First-principles data

Crystal & Symmetry & System & Method & Remark & Result \\
\hline
Ca2RuIr3Si4 & P-4m2 & Y substituting for Ca, 1 in 8 & r2SCAN & - & density of states within about 0.4 eV of the Fermi level 0.434 states/eV per atom \\
YCu$_{6}$Ge$_{2}$ & P4/mmm & lead-for-germanium substitution, 1-in-8 replacement & HSE06 & - & density of states within about 0.4 eV of the Fermi level 0.265 states/eV per atom \\
PuIn3 & Pm-3m & neutral Pu vacancy, 32-atom cell & LDA & - & density of states within about 0.4 eV of the Fermi level 1.545 states/eV per atom; spin polarisation near the Fermi level 1.43 %; net spin moment of the cell 4.859 μB; largest spin moment on one atom 5.201 μB \\
HfTiMoSi$_{6}$ & P2 & tungsten-for-hafnium substitution, 1-in-4 replacement & HSE06 & - & density of states within about 0.4 eV of the Fermi level 0.221 states/eV per atom \\
Ti$_{2}$VC$_{3}$ & I4/mmm & nitrogen-for-carbon substitution (next to 5 Ti and 1 V), 16.7% N doping & rVV10 & - & density of states within about 0.4 eV of the Fermi level 0.411 states/eV per atom \\
Ba$_{4}$Ni & Fdd2 & neutral hydrogen interstitial defect, 30-atom simulation cell & vdW-DF2 & - & density of states within about 0.4 eV of the Fermi level 0.973 states/eV per atom \\
ordered Hf$_{0.5}$Ti$_{0.5}$WSi$_{2}$ & Pm & aluminum-for-silicon substitution (site 1 of 4), 1-in-16 replacement & r²SCAN+SOC & - & density of states within about 0.4 eV of the Fermi level 0.464 states/eV per atom \\
Ti$_{3}$ZnN$_{2}$ & P6$_{3}$/mmc & neutral zinc vacancy, 48-atom simulation cell & PBEsol & - & density of states within about 0.4 eV of the Fermi level 0.559 states/eV per atom \\
AlB2-type TiB2 & P6/mmm & N substituting for B, 1 in 16 & TM & - & density of states within about 0.4 eV of the Fermi level 0.252 states/eV per atom \\
Hf$_{2}$Zr$_{4}$TiN$_{7}$ & Cm & neutral nitrogen vacancy (site 4 of 7), 42-atom simulation cell & HSEsol & - & density of states within about 0.4 eV of the Fermi level 0.296 states/eV per atom \\
MgY2Cu2 & P4/mbm & - & HISS & - & density of states within about 0.4 eV of the Fermi level 0.720 states/eV per atom \\
Pd2TeSe3 & Pc & - & r2SCAN & - & density of states within about 0.4 eV of the Fermi level 0.559 states/eV per atom \\
Cu$_{3}$Al & P6$_{3}$/mmc & neutral hydrogen interstitial defect, 24-atom simulation cell & vdW-DF3-opt2 & - & density of states within about 0.4 eV of the Fermi level 0.288 states/eV per atom \\
ScAuIn$_{5}$ & P4/mmm & neutral antisite indium on the gold sublattice, 28-atom simulation cell & mBEEF & - & density of states within about 0.4 eV of the Fermi level 0.412 states/eV per atom \\
ordered Hf$_{0.5}$Ti$_{4.5}$Ge$_{3}$ & P312 & aluminum-for-germanium substitution, 1-in-12 replacement & PBEsol & - & density of states within about 0.4 eV of the Fermi level 0.737 states/eV per atom \\
L11 PdAg & R$\bar{3}$m & - & HSE06 & - & density of states within about 0.4 eV of the Fermi level 0.319 states/eV per atom \\
HfCo$_{2}$Al$_{5}$ & I4/mmm & platinum-for-cobalt substitution, 1-in-8 replacement & r2SCAN & - & density of states within about 0.4 eV of the Fermi level 0.378 states/eV per atom \\
Sr$_{2}$Pt$_{4}$PdGa$_{3}$ & P$\bar{4}$m2 & neutral platinum vacancy (site 3 of 3), 30-atom simulation cell & PBEsol & - & density of states within about 0.4 eV of the Fermi level 0.410 states/eV per atom \\
Ba$_{2}$Mg$_{6}$In & C2/m & lanthanum-for-barium substitution, 1-in-8 replacement & PBEsol & - & density of states within about 0.4 eV of the Fermi level 0.661 states/eV per atom \\
Ti$_{5}$Si$_{3}$N & P6$_{3}$/mcm & neutral antisite nitrogen on the silicon sublattice, 36-atom simulation cell & r2SCAN & - & density of states within about 0.4 eV of the Fermi level 0.496 states/eV per atom \\
V$_{3}$B$_{2}$ & P4/mbm & - & HSE03 & - & density of states within about 0.4 eV of the Fermi level 0.287 states/eV per atom \\
NbSe2 & P63/mmc & Pd substituting for Nb (site 2 of 2), 1 in 16 & r²SCAN+SOC & doubtful: the cells may differ in a second way, such as a distortion that only some of them made, so their differences needn't come from the stated change & density of states within about 0.4 eV of the Fermi level 0.481 states/eV per atom \\
La2MnRh4Ge3 & P-4m2 & neutral Mn-on-La antisite, 30-atom cell & r²SCAN+rVV10 & not the ground state & density of states within about 0.4 eV of the Fermi level 0.527 states/eV per atom; spin polarisation near the Fermi level -5.99 %; net spin moment of the cell 16.81 μB; largest spin moment on one atom 4.576 μB \\
Y$_{3}$Se$_{2}$ & R$\bar{3}$m & - & rMS-RPBEl & - & density of states within about 0.4 eV of the Fermi level 0.753 states/eV per atom \\
Cs$_{2}$MoBr$_{6}$ & Fm$\bar{3}$m & neutral helium interstitial defect, 36-atom simulation cell & PBEsol & - & density of states within about 0.4 eV of the Fermi level 0.405 states/eV per atom; spin polarisation near the Fermi level 99.37 %; net spin moment of the cell 8 μB; largest spin moment on one atom 1.535 μB \\
ordered Zr$_{0.5}$Ti$_{0.5}$Se$_{2}$ & P2/m & bismuth-for-selenium substitution (next to 2 Ti and 1 Zr), 25% Bi doping & r²SCAN+D3(BJ) & - & density of states within about 0.4 eV of the Fermi level 0.494 states/eV per atom \\
MgNiO3 & Pnma & - & AM05 & - & density of states within about 0.4 eV of the Fermi level 0.461 states/eV per atom \\
Ca$_{2}$Pd$_{3}$Ag & R$\bar{3}$m & - & r2SCAN & - & density of states within about 0.4 eV of the Fermi level 0.383 states/eV per atom \\
Hf$_{4}$CN$_{3}$ & P4/mmm & neutral carbon vacancy, 32-atom simulation cell & HSE06 & - & density of states within about 0.4 eV of the Fermi level 0.238 states/eV per atom \\
TaPt2Se6 & P-3m1 & V substituting for Ta, 1 in 4 & rVV10 & - & density of states within about 0.4 eV of the Fermi level 0.304 states/eV per atom; spin polarisation near the Fermi level 15.38 %; net spin moment of the cell 2.791 μB; largest spin moment on one atom 2.043 μB \\
Y$_{3}$Al$_{4}$Ge$_{2}$ & P31m & arsenic-for-germanium substitution, 1-in-6 replacement & vdW-DF2 & - & density of states within about 0.4 eV of the Fermi level 0.443 states/eV per atom \\
La$_{2}$Zn$_{4}$Ga$_{3}$Sn & P$\bar{4}$m2 & neutral boron interstitial defect, 30-atom simulation cell & r²SCAN+SOC & - & density of states within about 0.4 eV of the Fermi level 0.325 states/eV per atom \\